Simulation summary

Q: What does r2SCAN give for Sc2RhAl3 (Cmcm)?
A: The formation enthalpy is -0.79 eV/atom.

Q: What does r2SCAN+U give for sodium aluminum vanadium oxide (NaAlVO$_4$) (Cmc2$_1$)?
A: The formation enthalpy is -2.68 eV/atom.

Task: estimate the r2SCAN result for Ca$_2$H(BH$_4$)$_3$ (P1).
Answer: formation enthalpy -0.39 eV/atom

Q: What does r2SCAN give for potassium sodium sulfide (KNaS) (P-62m)?
A: The formation enthalpy is -1.26 eV/atom.